Simulation summary

| crystal | symmetry | method | specific heat cv at 298 K [J/(g K)] |
|---|---|---|---|
| matlockite-type PbIF | - | r2SCAN+rVV10 | 0.205 |
| Ag6 S8 Ta1 V1 | P-4m2 | r2SCAN+rVV10 | 0.320 |
| Cl4 O1 W1 | I4 | r2SCAN+rVV10 | 0.380 |
| K1 O3 Pd1 Sm1 | C2/m | DFT (r2SCAN) | 0.368 |
| F6 K3 N1 O3 Si1 | P6_3/mmc | DFT (r2SCAN) | 0.811 |
| Br2 Cd1 O2 Pb1 Sr1 | Cm | DFT (r2SCAN) | 0.267 |
| cubic perovskite CsCaH3 | - | DFT (r2SCAN) | 0.459 |
| BiZn2VO6 | P-1 | DFT (r2SCAN) | 0.400 |